Calculated properties

Calculations on a (11$\bar{2}$0)-oriented Ru$_{2}$CoNi surface (R$\bar{3}$m) (6.5 Å thick film) with DFT (PBEsol) yield a mean distance to the nearest neighbour of 2.447 Å, a distance between the film's outermost nuclei of 4.961 Å and a shortest distance between two atoms of 2.398 Å.
With DFT (r2SCAN), we obtain for a (110)-oriented TiTaFeCo surface (F$\bar{4}$3m) (8.4 Å thick film) (remark: doubtful) a mean distance to the nearest neighbour of 2.509 Å, a distance between the film's outermost nuclei of 6.546 Å and a shortest distance between two atoms of 2.408 Å.
With DFT (PBEsol), we obtain for a thin film exposing the (001) face of Y$_{2}$Sb (approximately 8 Å thick, with Er on the outermost Y sites) a mean distance to the nearest neighbour of 3.143 Å, a height between the outermost atoms of 5.643 Å and a distance from a replaced site to the nearest atom of the rest of the film of 3.154 Å.
With r2SCAN+D3(BJ), we obtain for a 2D sheet of HfTaSe$_{2}$Te$_{2}$ (C2/m) (2-layer stack) a mean distance to the nearest neighbour of 2.681 Å, a height between the outermost atoms of 9.797 Å and a mean spacing of the layers of 6.286 Å.
Calculations on a (11$\bar{2}$0)-oriented InSnSb surface (R3m) (4.2 Å thick film) with DFT (r2SCAN) yield a mean distance to the nearest neighbour of 2.962 Å, a distance between the film's outermost nuclei of 2.965 Å and a shortest distance between two atoms of 2.849 Å.
Calculations on a 2D sheet of ScHf$_{3}$Te$_{8}$ (C2/m) (thickness 1 layer) with rVV10 yield a mean distance to the nearest neighbour of 2.916 Å, a height between the outermost atoms of 3.598 Å and a lattice constant a of 7.988 Å.
With HSE06+D3, we obtain for a 2D sheet of In$_{5}$GaSe$_{3}$S$_{3}$ (Cm) (2-layer stack) a mean distance to the nearest neighbour of 2.519 Å, a height between the outermost atoms of 13.87 Å and a mean spacing of the layers of 8.461 Å.
Calculations on the (10-11) surface of Ti2N (P-31m) (9.7 Å film) with DFT (r2SCAN) yield a mean distance to the nearest neighbour of 2.027 Å, a distance between the film's outermost nuclei of 8.835 Å and a shortest distance between two atoms of 1.946 Å.
Calculations on a (010)-oriented FeIr$_{3}$Zn$_{2}$ surface (Cmmm) (6.3 Å thick film) with DFT (PBEsol) yield a mean distance to the nearest neighbour of 2.534 Å, a distance between the film's outermost nuclei of 4.739 Å and a shortest distance between two atoms of 2.494 Å.
With DFT (r2SCAN), we obtain for a (001)-oriented WPt$_{2}$ surface (Cmcm) (6.8 Å thick film) a mean distance to the nearest neighbour of 2.678 Å, a distance between the film's outermost nuclei of 4.523 Å and a shortest distance between two atoms of 2.650 Å.
With DFT (r2SCAN), we obtain for the (0001) surface of RhPd2In6 (P-3m1) (10.8 Å film) a mean distance to the nearest neighbour of 2.724 Å, a distance between the film's outermost nuclei of 8.760 Å and a shortest distance between two atoms of 2.695 Å.
With DFT (r2SCAN), we obtain for a (110)-oriented ordered Zr$_{0.2}$Ti$_{0.8}$Fe surface (P4/mmm) (6.3 Å thick film) (remark: doubtful) a mean distance to the nearest neighbour of 2.560 Å, a distance between the film's outermost nuclei of 4.941 Å and a shortest distance between two atoms of 2.527 Å.
Calculations on the (100) surface of Pt4CuGa (C2/m) (5.5 Å film) with DFT (r2SCAN) yield a mean distance to the nearest neighbour of 2.597 Å, a distance between the film's outermost nuclei of 3.380 Å and a shortest distance between two atoms of 2.595 Å.
Calculations on a (001)-oriented B19 WIr surface (14.4 Å thick film) with DFT (r2SCAN) yield a mean distance to the nearest neighbour of 2.712 Å, a distance between the film's outermost nuclei of 12.62 Å and a shortest distance between two atoms of 2.688 Å.
Calculations on a (110)-oriented ordered Hf$_{0.8}$Zr$_{0.2}$Co surface (P4/mmm) (8.8 Å thick film) with DFT (r2SCAN) yield a mean distance to the nearest neighbour of 2.627 Å, a distance between the film's outermost nuclei of 6.936 Å and a shortest distance between two atoms of 2.540 Å.
Calculations on a (110) film of V4WRu (about 8 Å thick, with Os for the outermost Ru) with DFT (PBEsol) yield a mean distance to the nearest neighbour of 2.528 Å, a height between the outermost atoms of 6.366 Å and a distance from a replaced site to the nearest atom of the rest of the film of 2.452 Å.
With DFT (r2SCAN), we obtain for a (100)-oriented RhAu$_{4}$ surface (I4/m) (9.5 Å thick film) a mean distance to the nearest neighbour of 2.780 Å, a distance between the film's outermost nuclei of 8.694 Å and a shortest distance between two atoms of 2.750 Å.
Calculations on a (010)-oriented Li$_{2}$NiO$_{3}$ surface (C2/m) (8.4 Å thick film) with DFT (PBEsol) yield a mean distance to the nearest neighbour of 1.877 Å, a distance between the film's outermost nuclei of 7.303 Å and a shortest distance between two atoms of 1.726 Å.
With DFT (r2SCAN), we obtain for a (110)-oriented CaLaPdAu surface (F$\bar{4}$3m) (12.7 Å thick film) a mean distance to the nearest neighbour of 2.999 Å, a distance between the film's outermost nuclei of 10.46 Å and a shortest distance between two atoms of 2.872 Å.
Calculations on a (100)-oriented BaAu$_{2}$P$_{4}$ surface (Fddd) (6.5 Å thick film) with DFT (PBEsol) yield a mean distance to the nearest neighbour of 2.380 Å, a distance between the film's outermost nuclei of 5.576 Å and a shortest distance between two atoms of 2.168 Å.
With DFT (r2SCAN), we obtain for a (110)-oriented RhSn$_{4}$ surface (I4$_{1}$/acd) (6.6 Å thick film) a mean distance to the nearest neighbour of 2.699 Å, a distance between the film's outermost nuclei of 5.303 Å and a shortest distance between two atoms of 2.608 Å.
Calculations on a (110)-oriented Ca$_{3}$Zn$_{2}$Ge$_{4}$ surface (C2/m) (11.7 Å thick film) with DFT (r2SCAN) yield a mean distance to the nearest neighbour of 2.685 Å, a distance between the film's outermost nuclei of 10.70 Å and a shortest distance between two atoms of 2.494 Å.
With DFT (r2SCAN), we obtain for a (100)-oriented TaRh$_{2}$Al surface (I4/mmm) (6.1 Å thick film) a mean distance to the nearest neighbour of 2.635 Å, a distance between the film's outermost nuclei of 4.189 Å and a shortest distance between two atoms of 2.568 Å.
Calculations on a (11$\bar{2}$0)-oriented PtPdAgB surface (R3m) (9.2 Å thick film) with DFT (r2SCAN) yield a mean distance to the nearest neighbour of 2.238 Å, a distance between the film's outermost nuclei of 7.751 Å and a shortest distance between two atoms of 1.991 Å.